Simulation summary

unsupported (112) nanosheet comprising 8 cationic layers of t-ZrO₂ (P42/nmc), indices for (a, b, c) = (3.6, 3.6, 5.2) Å, 1 HCl(ads) per 37 Å² on each side | r2SCAN+rVV10 (remark: not checked against measurements; it may have no barrier to the lower form; sensitive to the arrangement of H; only metastable; the k-mesh can miss a band edge) | electron affinity χ referenced to the bulk CBM on the side with the higher vacuum level 4.28 eV | electron affinity χ of the lower-E_vac face, referenced to the bulk conduction band minimum 4.04 eV
Si0.5Ge0.5(100)-(2×1), with one H on each dimer atom versus amorphous SiO2 with 4.1 OH per nm², initial uptake of methylsilane with no inhibitor, precursor pressure at the surface 10 Pa | transition-state theory on HSE06-D3(BJ)//r2SCAN+rVV10 (no better than guessing on published processes) (remark: r2SCAN+rVV10 missed its lab check on sticking probabilities; first steps on ideal surfaces, not a film's selectivity; one patch of a glass that a learned potential made; the slab has a lower form; this approach missed its lab check on selectivity) | log10 of the uptake rate on H-terminated SiGe over that on SiO2 (400 °C) -3.4 | log10 of the uptake rate on H-terminated SiGe over that on SiO2 (500 °C) -2.8 | log10 of the uptake rate on H-terminated SiGe over that on SiO2 (600 °C) -2.2
a-Al₂O₃ with an OH site density of 7.2 sites/nm², tricarbonyl(cycloheptatriene)molybdenum adsorbed on a full inhibitor layer of aniline (bound by aniline + OH* → C6H6N* + H2O; 4.5 per nm²), cell footprint 1.11 nm², gas pressure set to 10 Pa | transition-state theory on HSE06-D3(BJ)//r2SCAN+rVV10 (remark: not checked against measurements; one patch of a glass that a learned potential made; the slab has a lower form; with estimated vibrations) | log10(θ) at adsorption-desorption equilibrium for the intact molecule, 250 °C, reactions ignored -8.8
SiO₂ (amorphous, 4.1 surface OH per nm²), Cl atom (bonded to Al; accepting an H bond from O; one of 3 alike) of intact adsorbed AlCl3, at a coverage of 0.69/nm² | PBEsol ΔSCF on r2SCAN+rVV10 geometries (remark: not checked against measurements; one small patch, and a learned potential made the glass; the surface is metastable, as it has a lower form) | Cl 2p3/2 binding energy shift relative to Cl bonded to Al in gas-phase AlCl₃ -1.31 eV
the reaction CuCl* + Al* → AlCl* + Cu* on Al-terminated θ-CuAl2(001) precovered with 15.7 Al per nm², 1.46 nm² cell | RPBE//rev-vdW-DF2 (remark: this method puts whole depositions too far uphill; the surface itself rearranges; an adsorbed state may be short-lived; it may split as it lands) | energy of reaction with all species adsorbed separately -0.46 eV
Cu₂O (cuprous oxide) (No. 224), Hᵢ–Cl_O complex, minimum-energy configuration at every charge state | HSE06 (remark: not checked against measurements) | relaxation volume of the defect with charge 0 10.9 Å^3 | (dE_f/dε_∥)_min over orientations, (001) biaxial strain, tension positive, q = 0 -30 meV/% | largest (most positive or least negative) strain derivative of the formation energy among defect orientations, (001) biaxial tension, q = 0 -16 meV/% | strain derivative of the defect formation energy for uniaxial stress along [110] (tensile strain positive), charge state 0, minimum over defect orientations -48 meV/% | highest slope of formation energy vs. tensile strain among defect orientations, uniaxial stress along [110], charge 0 32 meV/%
a-HfO₂ with an OH site density of 6.7 sites/nm², reaction O-H* + Hf(NMe2)4 → O-Hf(NMe2)3* + HNMe2 (Hf(NMe2)4 = tetrakis(dimethylamido)hafnium) at a full inhibitor layer of trimethoxy(propyl)silane (bound by Si(nPr)(OMe)3 + H* → SiC5H13O2* + CH4O; 2.5 per nm²), less one molecule per cell,, 1.19 nm² periodic slab model | HSE06-D3(BJ)//r2SCAN+rVV10 (remark: not checked against measurements; one patch of a glass that a learned potential made) | reaction energy to the adsorbed products, relative to the separated reactants -0.82 eV | net reaction energy with reactants and products at infinite separation -0.36 eV
O + Re system (two neutral atoms in free space), lowest-lying state found, measured from the free-atom dissociation limit | scalar-relativistic PBE0 (remark: not checked against measurements) | pair potential V(r) at r = 0.2 Å 9375.9 eV | pair potential V(r) at r = 0.25 Å 5749.6 eV | pair potential V(r) at r = 0.3 Å 3729.1 eV | pair potential V(r) at r = 0.35 Å 2484.7 eV | pair potential V(r) at r = 0.4 Å 1709.1 eV | pair potential V(r) at r = 0.45 Å 1212.7 eV